{"compound": "IGZO", "space_group": "#10", "system": "S-on-O substitution (SO), Ga and Zn ordered in rows, charge +3, spin 1/2, on the O site with 3 In and 1 Zn at a mean 2.12 Å, about C1 symmetry, nucleus: In with 6 O at 2.14 to 2.23 Å, 4.22 Å from the atom with the most spin", "method": "DD-PBE0 on HSE06 geometries", "remark": "this charge is never the stable one", "indium-115 quadrupole coupling constant eQV_zz/h [MHz]": 181, "integrated spin magnetization in the atom's Voronoi volume [electrons]": 0.007}